DFT results

SrAuZnGa₂ [I-4m2], neutral missing Ga atom (v(Ga)), periodic cell with 25 atoms by HSE => density of states within about 0.4 eV of the Fermi level 0.380 states/eV per atom
Pt₃Ni₇ [Pmm2], substitutional Cu on the Ni site (Cu(Ni)) (site 3 of 7), substituted fraction x = 1/28 by SOGGA => density of states within about 0.4 eV of the Fermi level 1.497 states/eV per atom, spin polarisation near the Fermi level -47.05 %, net spin moment of the cell 19.88 μB, largest spin moment on one atom 0.685 μB